Simulation summary

crystal & space group & theory & electrons per atom (filled shells, Y 4d) & band centre from the Fermi level (filled shells, Y 4d) [eV] & electrons per atom (filled shells, Pd 4d) & band centre from the Fermi level (filled shells, Pd 4d) [eV] & electrons per atom (filled shells, Ga 4s) & band centre from the Fermi level (filled shells, Ga 4s) [eV] \\
\hline
Y4Pd3Ga16 & P4/mmm & DFT-r2SCAN & 2.3 & -3.02 & 9.2 & -4.32 & 1.1 & -6.80 \\